Computed values

Al0.25Ga0.75N/In0.125Al0.625Ga0.25N on AlN(0001) by HSE06 + spin-orbit coupling (remark: this method failed a lab check: barrier for holes) -> hole barrier from the first layer into the second 0.037 eV
film of Pm-3m YMg (110) on P3121 tellurium (10-10) by r²SCAN+rVV10 -> shortest distance across 2.71 Å, interface dipole -0.94 eV